Computed values

- LaCrO3 in Imma: r²SCAN+U shifted to the HSE06 gap lowest photon energy with direct absorption coefficient α_dir ≥ 1 μm⁻¹ 4.70 eV, calculated offset of the absorption onset above the band gap 0.42 eV, lowest photon energy with direct absorption coefficient α_dir ≥ 10 μm⁻¹ 5.27 eV, optical absorption coefficient for vertical transitions at a wavelength of 589 nm 0.00 per μm, theoretical maximum power conversion efficiency of a 0.5 μm thick solar cell from direct absorption 0.0 %
- TlC₄O₂F₂ in P1̄, no. 2: r²SCAN shifted to the HSE06 gap lowest photon energy with direct absorption coefficient α_dir ≥ 1 μm⁻¹ 4.19 eV, calculated offset of the absorption onset above the band gap 0.15 eV, lowest photon energy with direct absorption coefficient α_dir ≥ 10 μm⁻¹ 4.40 eV, optical absorption coefficient for vertical transitions at a wavelength of 589 nm 0.00 per μm, theoretical maximum power conversion efficiency of a 0.5 μm thick solar cell from direct absorption 0.0 %
- SiO₂ in C2/c, no. 15: r²SCAN shifted to the HSE06 gap lowest photon energy with direct absorption coefficient α_dir ≥ 1 μm⁻¹ 9.10 eV, calculated offset of the absorption onset above the band gap 1.66 eV, lowest photon energy with direct absorption coefficient α_dir ≥ 10 μm⁻¹ 9.53 eV, optical absorption coefficient for vertical transitions at a wavelength of 589 nm 0.00 per μm, theoretical maximum power conversion efficiency of a 0.5 μm thick solar cell from direct absorption 0.0 %
- Mg₂AtBr₃ in P3̄m1, no. 164: r²SCAN+rVV10 shifted to the HSE06 gap lowest photon energy with direct absorption coefficient α_dir ≥ 1 μm⁻¹ 4.62 eV, calculated offset of the absorption onset above the band gap 0.07 eV, lowest photon energy with direct absorption coefficient α_dir ≥ 10 μm⁻¹ 5.34 eV, optical absorption coefficient for vertical transitions at a wavelength of 589 nm 0.00 per μm, theoretical maximum power conversion efficiency of a 0.5 μm thick solar cell from direct absorption 0.0 %